At the rev-vdW-DF2//r2SCAN+rVV10 level, tricarbonyl(1,3-cyclohexadiene)ruthenium adsorbed on a full inhibitor layer of 3-hexyne (bound by hexyne → C6H9* + ½ H2; 3.2 per nm²) on clean (0001) surface of ruthenium (slab cell with a surface area of 1.57 nm²) (remark: not checked against measurements) shows a molecular adsorption energy, E(surface + molecule) − E(surface) − E(molecule) of -0.41 eV.

At the optB88-vdW//r2SCAN+rVV10 level, MoOCl4 adsorbed on a full inhibitor layer of bis(dimethylamino)dimethylsilane (bound by SiMe2(NMe2)2 → SiC6H17N2* + ½ H2; 2.0 per nm²) on clean (110) surface of molybdenum (slab cell with a surface area of 1.54 nm²) (remark: not checked against measurements; the adsorbed precursor is ionized, so this holds only at about one per cell) shows a molecular adsorption energy, E(surface + molecule) − E(surface) − E(molecule) of -2.80 eV.

According to r2SCAN+rVV10, H2O adsorbed on a full inhibitor layer of aniline (bound by aniline + OH* → C6H6N* + H2O; 2.3 per nm²) on hydroxylated m-ZrO2(-111) with 4.5 bridging OH/nm² (slab cell with a surface area of 1.33 nm²) (remark: this method missed its lab check on layers' densities and losses) has a molecular adsorption energy, E(surface + molecule) − E(surface) − E(molecule) of -1.00 eV.

According to rev-vdW-DF2//r2SCAN+rVV10, MoOCl4 adsorbed on amorphous Ta2O5 surface bearing 4.7 OH groups per nm² (slab cell with a surface area of 1.27 nm²) (remark: not checked against measurements; includes a surface proton's move; one patch of a glass that a learned potential made; the slab has a lower form) has a molecular adsorption energy, E(surface + molecule) − E(surface) − E(molecule) of -1.46 eV.